crystal & system & functional & remark & result \\
\hline
MnCl2(10-14) & reaction MnBr* + Cl* + HBr(g) → MnBr2* + HCl(g) at a top Mn atom (originally bonded to 5 Cl), 1.58 nm² cell & RPBE//r²SCAN+rVV10 & not checked against measurements & reaction energy of ligand uptake -0.05 eV \\
ligand substitution [Fe(C$_{2}$H$_{3}$O$_{2}$)(H$_{2}$O)$_{5}$]⁺ + C$_{2}$H$_{3}$O$_{2}$⁻ → [Fe(C$_{2}$H$_{3}$O$_{2}$)$_{2}$(H$_{2}$O)$_{4}$] + H$_{2}$O in aqueous solution & ligand, in any protonation state: acetate & r²SCAN-D4/SMD//B3LYP-D4 with no outer waters & the same calculation in ωB97M-V/SMD missed its lab check; the method's mean absolute error on like measurements is 10.1 log units & log10 K$_{assoc}$ at T = 25 °C 6.4 \\